Computed values

The band of the Si-O stretch of OH bonded to Si (the 3rd highest in wavenumber of 3 such; 2 modes per cell) at the reacting site after the step O-SiHCl2* + H2O → O-SiHCl(OH)* + HCl (earlier: SiHCl3 binds at O-H and loses Cl as HCl) on amorphous SiO2 surface carrying 4.1 × 10¹⁴ OH/cm² (simulation cell of 1.5 nm²) was studied in rev-vdW-DF2 (remark: such values missed their lab check in r2SCAN+rVV10; one small patch, and a learned potential made the glass; the product may have lower forms), where its intensity-weighted average harmonic wavenumber equals 893 cm⁻¹.
S bound to the N vacancy in tantalum nitride (TaN) [P-6m2, no. 187] (sulfur with 6 Ta and 8 N in its coordination shell) was studied in r2SCAN (remark: not checked against measurements; the small cell strains the interstitial, raising its energy), where its binding energy E_b between the vacancy and the S interstitial (zero-point vibrations omitted, positive if binding is favourable) equals 8.95 eV and its ZPE-corrected binding energy of interstitial sulfur to the vacancy (positive for attraction) equals 8.95 eV.
Si on C's site next to interstitial F in 4H-SiC [P63mc] (on the quasi-cubic site of C, net spin 1 μB at charge +2 and 0 μB at charge +1, in a metastable form at charge +2) was studied in DD-r²SCAN (remark: one charge is never the lowest (negative U); such values missed their lab check), where its full width at half maximum of the emission band at 0 K for electron capture at charge +2 equals 0.37 eV.
Within LDA on r²SCAN+rVV10 geometries, a free-standing Hf0.5Zr0.5O2 slab (parent phase: tetragonal P42/nmc, orientation: (110), cation layers: 8) (indexed with a = 3.6 Å, b = 3.6 Å, c = 5.2 Å, Hf and Zr on alternating planes, each surface with 2 × (2 F in place of one O) per 26 Å²) (remark: not checked against measurements; the bare film is only metastable; it may have no barrier to the lower form; only metastable) is found to have a reaction energy relative to the bare film per O replaced by 2 F, consuming HF and releasing H2O (negative if favorable) of -2.888 eV.
Within r²SCAN ΔSCF on r²SCAN+rVV10 geometries, a Si atom (bonded to O and 3 C) of intact adsorbed SiMe3(OH) on bare Ir(111) (coverage 0.98 per nm²) (remark: its lab check passed, but had no case like this) is found to have a Si 2p3/2 BE (vs. E_F, one-point calibration to experiment) of 100.92 eV.
The etch step (*Ge)GeBr3 + Br(g) → *Ge• + GeBr4(g) (Br• breaking the last Ge-Ge back bond; once the site has reacted with 2 HBr) on Ge(111), with one H on each top Ge atom (1.25 nm² cell) was studied in HSE06-D3(BJ)//r²SCAN+rVV10 (remark: this method missed its lab check on barriers; a barrierless path may exist; its electronic state is in doubt; semilocal DFT tends to lower or remove radicals' barriers), where its intrinsic activation energy (relative to the adsorbed reactant) equals 0.69 eV, its reverse barrier from the adsorbed products equals 2.16 eV and its overall activation barrier including product desorption (maximum energy increase from any state to a subsequent one) equals 0.69 eV.
the oxidative attack of HO2⁻ on the Si–Si bond of the SiH2(SiH3)–SiH3 cluster model of Si in water (1 explicit waters beyond the reactants, c(etchant) = 1 mol/L, multistep oxidation) was studied in DLPNO-CCSD(T)/CBS//B3LYP-D4 plus ωB97M-V/SMD solvation (remark: this method missed its lab check; the change with temperature is unreliable; with so few waters the barrier may be far off), where its common logarithm of the transition-state theory (TST) rate per bond per second in 1 molar etchant at 80 °C equals 6.9.
Within r2SCAN, migration of the N interstitial in θ-alumina (path: the lowest for long-range travel along one line, charge -3) (remark: a rival form or path lies close; not checked against measurements) is found to have a lowest principal component of the activation elastic dipole tensor, transition state minus the orientation average of the ground state (positive if the crystal expands) of -16.4 eV, a ΔP_2 (ΔP_1 ≤ ΔP_2 ≤ ΔP_3), principal values of the saddle-point elastic dipole minus the orientation-averaged ground-state dipole, positive = expansive of -0.2 eV and a largest principal value of the saddle-point elastic dipole tensor relative to the orientationally averaged ground-state dipole tensor (positive for lattice expansion) of 3.6 eV.
Within r²SCAN with HSE06 band edges, a Co interstitial defect (Co_{i}) in polar orthorhombic zirconia (under the most favourable growth conditions for the dopant, Δμ_Co = 0 eV relative to the elemental phase) (remark: a lower state may be missing; not checked against measurements) is found to have a defect formation energy at the valence band maximum (q = -2) of 13.19 eV and a defect formation energy at the valence band maximum (q = -3) of 18.03 eV.
The band of the antisymmetric Si-N stretch of NH bonded to two Si (one mode per cell) on amorphous Si3N4 with 4.3 F and 4.3 NH per nm² (simulation cell of 1.2 nm²) was studied in PBEsol (remark: not checked against measurements; one small patch, and a learned potential made the glass), where its infrared intensity I_⊥ (per cell, field perpendicular to the surface plane) equals 0.2 km/mol.
Within PBEsol ΔSCF on r²SCAN+rVV10 geometries, a C atom (bonded to 3 H and Si; one of 3 alike) of intact adsorbed SiMe3(NMe2) on bare monoclinic HfO2(001) (coverage 0.95 per nm²) (remark: not checked against measurements; the surface is metastable, as it has a lower form; a bond of the surface opens) is found to have a binding-energy offset of the C 1s XPS peak from that of C bonded to 3 H and one Si in gas-phase N-(trimethylsilyl)dimethylamine of -0.07 eV.
tantalum trialuminide (TaAl3) [I4/mmm, no. 139] (D0₂₂ structure, compressive loading in the [110] direction, remaining stresses relaxed) was studied in r2SCAN, where its Al–Al bond length (most elongated bond, 10% compressive strain) equals 2.734 Å and its Al–Al bond length (most elongated bond, 12% compressive strain) equals 2.741 Å.